r2SCAN with HSE06 band edges gives the Y3Si5/indium phosphide (110) interface (remark: this method failed a lab check: a barrier's change between two contacts on one III–V crystal; this method failed a lab check: a barrier's change between two nitrides or other such compounds on Si or Ge) a Schottky barrier height for electrons of -0.0743 eV and a Schottky barrier height for holes of 1.41 eV.
r2SCAN+rVV10 with HSE06 band edges predicts that niobium (110)/CuBS2 (101) (remark: this method failed a lab check: a barrier's change between two metals on one substrate) has a Schottky barrier height for electrons of 1.28 eV and a Schottky barrier height for holes of 1.46 eV.
r2SCAN+rVV10 with HSE06 band edges predicts that neodymium antimonide (100)/magnesium ditelluride (100) (remark: this method failed a lab check: a barrier's change between two metals on one substrate; 4f levels left out) has a Schottky barrier height for electrons of 0.511 eV and a Schottky barrier height for holes of 1.23 eV.
r2SCAN+rVV10 with HSE06 band edges gives Fm-3m Ni(111) on Pmc21 InGaN2(010) [wurtzite (10-10)] (remark: this method failed a lab check: a barrier's change between two metals on one substrate) a Schottky barrier height for electrons of 0.119 eV and a Schottky barrier height for holes of 1.48 eV.
r2SCAN+rVV10 with HSE06 band edges predicts that 1L-SnS2 on a Cu3Au (111) electrode (remark: the sheet didn't stay whole; this method failed a lab check: a barrier's change between two contacts, against spectra) has a Schottky barrier height for electrons of 0.222 eV and a Schottky barrier height for holes of 2.24 eV.
r2SCAN+rVV10 with HSE06 band edges gives CoGa (111)/Ag2BaSnSe4 (010) (remark: this method failed a lab check: a barrier's change between two metals on one substrate) a Schottky barrier height for electrons of 0.788 eV and a Schottky barrier height for holes of 0.0847 eV.
r2SCAN+rVV10 with HSE06 band edges predicts that P21/m Ta2Se3(10-1) on Pmc21 AlInN2(010) [wurtzite (10-10)] (remark: this method failed a lab check: a barrier's change between two metals on one substrate) has a Schottky barrier height for electrons of 1.12 eV and a Schottky barrier height for holes of 1.39 eV.
r2SCAN+rVV10 with HSE06 band edges predicts that rhenium (0001) on top of lithiophosphate-structured lithium phosphate (110) has a Schottky barrier height for electrons of 4.33 eV.
r2SCAN+rVV10 with HSE06 band edges gives 1L-GeS on a thallium (0001) electrode (remark: this method failed a lab check: a barrier's change between two contacts, against spectra) a Schottky barrier height for electrons of 0.685 eV and a Schottky barrier height for holes of 1.71 eV.
r2SCAN+rVV10 with HSE06 band edges gives Nb3Au (100)/titanium dioxide (112) [I4_1/amd] (remark: this method failed a lab check: a barrier's change between two metals on one substrate) a Schottky barrier height for electrons of 0.248 eV and a Schottky barrier height for holes of 3.34 eV.
r2SCAN+rVV10 with HSE06 band edges gives 1T'-MoTe2 (001)/aluminum nitride (0001)A (remark: this method failed a lab check: a barrier's change between two metals on one substrate) a Schottky barrier height for electrons of 2.15 eV and a Schottky barrier height for holes of 3.49 eV.
r2SCAN+rVV10 with HSE06 band edges gives 1L-MoSSe (Se side down) on a titanium ditelluride electrode (remark: this method failed a lab check: a barrier's change between two contacts, against spectra) a Schottky barrier height for electrons of 1.30 eV and a Schottky barrier height for holes of 0.643 eV.
r2SCAN+rVV10 with HSE06 band edges gives dinickel silicide (001)/CaTa4O11 (11-20) (remark: this method failed a lab check: a barrier's change between two metals on one substrate) a Schottky barrier height for electrons of 0.877 eV and a Schottky barrier height for holes of 4.08 eV.
r2SCAN+rVV10 with HSE06 band edges predicts that ScPt (110)/cobalt chromite (110) (remark: this method failed a lab check: a barrier's change between two metals on one substrate) has a Schottky barrier height for electrons of 1.46 eV and a Schottky barrier height for holes of 2.39 eV.
r2SCAN+rVV10 with HSE06 band edges gives P63/mmc Hf(10-11) on P21/c As2Se3(010), fit 2 (remark: this method failed a lab check: a barrier's change between two metals on one substrate) a Schottky barrier height for electrons of 1.04 eV and a Schottky barrier height for holes of 0.929 eV.
r2SCAN+rVV10 with HSE06 band edges gives R-3m PtCoO2(0001) on P-6m2 InSe(0001), fit 2 (remark: this method failed a lab check: a barrier's change between two metals on one substrate) a Schottky barrier height for electrons of 0.202 eV and a Schottky barrier height for holes of 0.900 eV.